Calculated properties

| Formula | Symmetry | Case | Method | Remark | Largest local magnetic moment on any atom [μB] | Lowest site magnetic moment (largest moment taken as positive) [μB] | Signed sum of atomic magnetic moments in the 4-atom cell [μB] |
|---|---|---|---|---|---|---|---|
| Ti | P63/mmc | free-standing 0.93 nm thick (0001) film, 4 atomic layers | DFT (r2SCAN) | the relaxation wasn't fully converged; magnetic here, unlike the bulk, perhaps spuriously; functionals differ widely on its moments | 0.92 | -0.20 | 1.44 |